{"formula": "Co₂Rh₂Ga₃Al intermetallic", "sg": "Pn-3m, #224", "xc": "DFT (r2SCAN)", "mass density [g/cm^3]": 9.14, "decomposition energy ΔE_d (compound minus competing phases) [meV atom⁻¹]": 26, "cohesive energy E_c [eV per atom]": 4.60, "N(E_F) [per eV per atom]": 0.24}
{"formula": "Pb₁₅PdZr₄Ti₁₂O₄₈", "sg": "Cm, #8", "xc": "r²SCANh", "mass density [g/cm^3]": 7.64}
{"formula": "I-Cu₂WS₄", "xc": "rev-vdW-DF2", "mass density [g/cm^3]": 4.90, "decomposition energy ΔE_d (compound minus competing phases) [meV atom⁻¹]": 56}
{"formula": "K₂HgGeS₄", "sg": "I-42m, #121", "xc": "DFT (r2SCAN)", "mass density [g/cm^3]": 3.99, "decomposition energy ΔE_d (compound minus competing phases) [meV atom⁻¹]": 16, "cohesive energy E_c [eV per atom]": 3.11}